- reaction SiH3N(CH3)2* → N(CH3)2* + SiH3* on Si-terminated PtSi(011) (axes b < a < c) precovered with 3.8 N(CH3)2 per nm², 1.58 nm² cell: harmonic transition-state theory on optB88-vdW//rev-vdW-DF2 (remark: the same calculation in rev-vdW-DF2 missed its lab check on clean surfaces' barriers; any barrier to entering the layer is left out; may be too fast, as any rise to the separated fragments isn't counted) log10(reaction probability per collision from the gas) at 300 °C, site blocking by the layer ignored -6.8
- polar orthorhombic Hf₀.₅Zr₀.₅O₂ (space group Pca2_1) with 3.12% of the cations replaced by Sr and 3.12% by W, stress-free, one quasi-random Hf15Zr15SrWO64 cell, uniform polarization reversal with oxygen crossing the cation planes, through Pbcm: r2SCAN (remark: not checked against measurements) activation barrier for ferroelectric switching 154.4 meV per formula unit, ΔE between final and initial polarization states, E_final − E_initial, with dopants kept on their original sites 2.6 meV per formula unit, P_sp (half the switching charge along c) 69.7 μC/cm²
- reaction Rh(cod)(Cp)* + O* → Rh(cyclo[CCHCHCHCH])(cod)* + OH* on Rh(111) precovered with 7.6 O per nm², 1.57 nm² cell, cod: 1,5-cyclooctadiene: harmonic transition-state theory on optB88-vdW//rev-vdW-DF2 (remark: the same calculation in rev-vdW-DF2 missed its lab check on clean surfaces' barriers; the layer rearranges into a higher form than its reference, and a lower one may exist; the layer has a lower arrangement that the search missed; the search may have missed a lower arrangement of the layer; may be too fast, as any rise to the separated fragments isn't counted) log10 of the forward rate constant in site⁻¹ s⁻¹ at 200 °C and unit coverages 6.8, log10 of the forward rate constant in site⁻¹ s⁻¹ at 300 °C and unit coverages 7.9, log10 of the forward rate constant in site⁻¹ s⁻¹ at 400 °C and unit coverages 8.6
- a free-standing (010) film of 6 cation layers cut from antipolar orthorhombic (Pbca) Hf0.5Zr0.5O2, indexed on a 10.0 × 5.2 × 5.1 Å cell, Hf and Zr in alternate planes, with 2 × (O replaced by NH) on each face per 51 Å² cell: r²SCAN on r²SCAN+rVV10 geometries (remark: not checked against measurements) surface formation energy (mean of both faces, relative to the crystal and free NH3 and H2O at 0 K) 2.42 J m-2, ΔE vs. bulk m-phase (P21/c) and free NH₃ and H₂O at 0 K 680.8 meV per cation, E(parent bulk) − E(monoclinic P21/c bulk) 40.9 meV per cation
- bare MgO(100), Si atom (bonded to 4 O, and to O of the surface) of intact adsorbed Si(OEt)4, coverage 0.71 per nm²: r²SCAN on r²SCAN+rVV10 geometries ground-state Bader charge of Si 3.19 e, Bader charge on Si in the core-hole state, including the charge of the hole 3.28 e, core-hole-induced increase in the adsorbate's Bader electron count (overestimates CT) 0.24
- amorphous InGaZnO₄, In atom (bonded to 6 O; 3.69 Å from the defect) at an O vacancy with one H 2.6 Å away (charge -1; as H on metal; the missing O was bonded to 1 In, 1 Ga and 1 Zn; the metals nearest to the vacant site are In at 1.5 Å, Ga at 1.6 Å, Ga at 2.6 Å, Ga at 3.5 Å and Ga at 3.6 Å): r2SCAN (remark: not checked against measurements; a learned potential made the glass; the structure isn't a minimum in HSE06; metals trap two of the electrons, and in HSE06 such forms are almost never as stable as charge +1; without the cell's charged background, about 0.2 eV higher per unit of positive charge; with the core hole its sign may differ) initial-state In 1s core-level binding energy shift relative to the In average in the defect-free film -0.14 eV, initial-state In 1s core-level binding energy shift relative to the same atom in the defect-free structure -0.04 eV
- β-Si₃N₄, tantalum at an interstitial site, net spin 2 μB at charge +1 and 1 μB at charge 0: HSE06 (remark: such barriers missed their lab check, and real ones can be far lower) classical barrier for electron capture at charge state +1 (configuration-coordinate diagram) 1.10 eV, Marcus barrier for electron capture in charge state +1 0.81 eV
- clean wurtzite ZnO(10-10), ordered monolayer of the carboxylic acid C12H24O3 (R-COOH → RCOO* + H*, R = 11-hydroxyundecyl, H* on a surface anion), 4.47 molecules per nm², 3 per cell: rev-vdW-DF2 number of gauche defects in the tails 0 per cell, average number of bonds formed with the substrate 1.33 per molecule, average O(molecule)–Zn(surface) bond distance 1.97 Å
- zircon-type HfSiO₄, manganese substituting for hafnium, net spin 5 μB at charge +2 and 4 μB at charge +1: DD-r²SCAN (remark: the spin is unsure) mass-weighted lattice relaxation ΔQ between the +2 and +1 charge states 5.12 amu^½ Å, maximum atomic displacement between charge states +2 and +1 0.78 Å
- cubic Dy₂O₃, iridium substituting for dysprosium, on the 8a site with 6 O neighbours at a mean 2.28 Å: r2SCAN (remark: this charge state isn't settled) minimum Ir–O interatomic distance in charge state -4 2.06 Å, Δr(Ir) from the lattice site, q = -4 1.41 Å
- hydroxylated (001) surface of monoclinic HfO₂ with 7.6 bridging OH groups per nm², surface Hf atom (bonded to 6 O, and to N of the adsorbate; 0.9 Å below the adsorbate-free surface's top heavy atom) beside the adsorbed product of the step O-H* + Ta(NtBu)(NEt2)3 → O-Ta(NtBu)(NEt2)2* + HNEt2, coverage 0.95 per nm²: r²SCAN ΔSCF on r²SCAN+rVV10 geometries (remark: its lab check passed, but had no case like this; the product may have lower forms; less sure for a transition metal in a compound) Hf 4f7/2 relative binding energy (substrate line set to zero) -0.07 eV, initial-state component of the Hf 4f7/2 binding energy shift with respect to the substrate line -0.06 eV, ΔBE_final(Hf 4f7/2) vs. substrate peak -0.01 eV
- second intermediate in the aqueous cleavage of the Sn-O bond of SnF3-OSi(OH)3 (a cluster model of a silicate of Sn) by H2O2 (keeping its O-O bond), 3 further explicit waters, etchant at 1 mol/L, a path on which the metal first binds the new group; at this point: with the bond whole and a new group other than water on the metal: B3LYP-D4/C-PCM Sn(central)–O(leaving) bond length 2.175 Å